Calculated properties

ordered CuIn$_{0.5}$Ga$_{0.5}$S$_2$ in I-4 was studied in DD-RSH-CAM, where its computed E$_g$^dir equals 2.248 eV.

Within vdW-DF-cx, Sc2Sn in P63/mmc is found to have a volume per atom of 22.1 Å^3/atom.

Within PBEsol0, ThOsH6 in R-3m (at 4 GPa) (remark: doubtful: the step to a band edge, which was taken from another method's bands, may not hold here) is found to have a computed VBM–CBM gap of 3.92 eV.

Within DFT-HSE06, In$_2$ZnCu$_2$Se$_4$S in Cm is found to have a hole eff. mass (directional harmonic avg.) of 0.313 mₑ and an enthalpy of mixing ΔH$_{mix}$ from the Cm end members Cu$_2$ZnIn$_2$S$_5$ and Cu$_2$ZnIn$_2$Se$_5$ of 0.994 meV per atom.

Within DFT-PBEsol, ZrNiSi2 in P4/nmm is found to have a lowest zone-center optical phonon frequency (negative if imaginary) of 148.1 1/cm, a phonon contribution to the basal-plane electrical resistivity at 300 K of 19.91 μΩ cm, a phonon-limited electrical resistivity ρ$_c$ at 300 K of 35.48 μΩ cm, a λ of 0.275 and a mean free path of electrons at 300 K of 6.774 nm.

HfZnMgO$_4$ in Cm was studied in SevenNet-l3i5+D3(BJ) (machine-learned potential), where its B$_0$ equals 146 GPa.

Zn$_3$RuCd$_2$ in R-3m was studied in DFT-HSE06, where its computed VBM–CBM gap equals 0.00 eV.

InSbO3 in Pna21 was studied in DFT-r2SCAN, where its static relative permittivity equals 10.9.

In$_2$TlH$_3$F$_6$ in C2/m was studied in HISS (remark: doubtful: it includes the strain energy of another functional's geometry), where its enthalpy of mixing ΔH$_{mix}$ from the R-3m end members TlHF$_2$ and InHF$_2$ equals -0.092 meV per atom.

BiTlTe$_2$ in R3m was studied in DFT-PBEsol, where its lowest zone-center optical phonon frequency (negative if imaginary) equals 44.75 1/cm.

Within DFT-r2SCAN, Sr4Sb2O in I4mm (on the lattice of Sr4Bi2O) is found to have a static relative permittivity of 19.8.

HfSr$_2$S$_4$ in Pbam was studied in DFT-r2SCAN, where its enthalpy of formation equals -2.20 eV per atom.

Within LAK, half-Heusler PtYbSb is found to have a density of states N(E) averaged over approximately E$_F$ ± 0.4 eV of 0.633 states/eV per atom.

Li$_2$GeSe$_2$Te in Imm2 (ε$_{biax}$ = +3% in the (001) plane, all other strains zero) was studied in AM05, where its strain energy equals 8.111 meV per atom and its avg. in-plane stress (+ = tension) equals 1.662 GPa.

RuScLa in P4/nmm was studied in PET-MAD-S 1.6 (machine-learned potential) (remark: doubtful: it relaxed to a cell whose proportions differ from the given one's by over 8%), where its lowest zone-center optical phonon frequency (negative if imaginary) equals 24.16 1/cm.

ordered Ba$_{0.75}$Ca$_{0.25}$ in Fm-3m was studied in DFT-HSE06 (remark: doubtful), where its avg. Fermi velocity v$_F$ equals 2.485 10⁵ m/s.

WZn$_2$MgN$_4$ in I-42m was studied in PET-MAD-S 1.6 (machine-learned potential) (remark: without LO-TO splitting), where its highest-frequency Γ mode without LO–TO splitting equals 843 1/cm.

Within DFT-HSE06, Sr$_2$As$_2$O$_2$Se$_3$ in C2/m is found to have a computed VBM–CBM gap of 1.39 eV.

Hf3TaO in Pm-3m (+1.5% uniaxial strain along [110]) was studied in DFT-PBEsol, where its volume per atom equals 17.2 Å^3/atom.

Within DFT-r2SCAN, Mn2GaSi in Immm (remark: doubtful) is found to have a highest Γ-point phonon frequency of the simulation cell of 309.1 1/cm.

Within DFT-PBEsol, ordered Cs$_{0.5}$Rb$_{2.5}$Au$_2$I in C2 is found to have a G$_{Hill}$ of 4.80 GPa, a Young's modulus E in the Hill approximation of 12.53 GPa, a highest Γ-point phonon frequency of the simulation cell of 94.89 1/cm, an enthalpy of mixing ΔH$_{mix}$ from the Immm end members Cs$_3$Au$_2$I and Rb$_3$Au$_2$I of 0.615 meV per atom, a polycrystalline Poisson's ratio ν (Hill average) of 0.304 and a polycrystalline longitudinal sound velocity of 1.846 km/s.

Within PET-OMat-S (machine-learned potential), MoTi$_2$Ta$_2$P$_5$ in P-6m2 is found to have a B$_0$ of 165 GPa.

Experimentally, unstrained Cu2SiS3 (phase not stated) has a band gap of 2.56 eV. Within r2SCAN-L, Cu2SiS3 in Cmc21 (+2.25% biaxial strain in the (010) plane) is found to have a computed VBM–CBM gap of 1.20 eV.

Within DD-PBE0, IrLiRb$_2$Br$_6$ in P-3m1 (in the unit cell of Cs$_2$LiIrBr$_6$) is found to have a computed E$_g$^dir of 4.499 eV.

In$_3$AsS$_3$ in Cm (under uniaxial strain of +4.5% in the [001] direction, other dimensions fixed) was studied in DFT-r2SCAN, where its lowest zone-center optical phonon frequency (negative if imaginary) equals 36.91 1/cm.

Within SCAN, SnNa$_2$K$_2$O$_4$ in C2/m (remark: doubtful: it includes the strain energy of another functional's geometry) is found to have an enthalpy of formation of -1.67 eV per atom.

Within MS2, Li$_3$SeO$_4$F in P-43m (remark: doubtful: it includes the strain energy of another functional's geometry) is found to have an enthalpy of formation of -1.66 eV per atom.

Within DFT (LDA), Rh$_2$IrW in Cmcm (remark: doubtful: it includes the strain energy of another functional's geometry) is found to have an enthalpy of mixing ΔH$_{mix}$ from the P63/mmc end members WIr$_3$ and WRh$_3$ of -7.040 meV per atom.

CuLuGe in P6$_3$mc was studied in DFT-r2SCAN, where its mass density equals 9.763 g cm⁻³, its nearest-neighbor distance averaged over all atoms equals 2.588 angstrom, its lattice parameter a equals 4.198 angstrom, its lattice parameter c equals 6.934 angstrom and its average nearest-neighbor distance at the 10-coordinate Ge site equals 2.829 angstrom.

As measured, CaO (Fm-3m) at ambient pressure has a static permittivity of 11.8 (ceramic, at 1 MHz). Within DFT-r2SCAN, rock-salt CaO (under 12 GPa) is found to have a static relative permittivity of 11.5.

Within rev-vdW-DF2, InTe in R3m ((0001) plane strained biaxially by -1.5%) is found to have a strain energy of 3.176 meV per atom and an avg. in-plane stress (+ = tension) of -0.904 GPa.

Within DFT-PBEsol, Al$_4$NP$_3$ in Amm2 is found to have a lattice parameter a of 3.660 angstrom, a b of 7.384 angstrom, a lattice parameter c of 10.35 angstrom, a mass density of 2.550 g cm⁻³, a nearest-neighbor distance averaged over all atoms of 2.143 angstrom and a d$_{min}$(N–first shell) of 1.970 angstrom.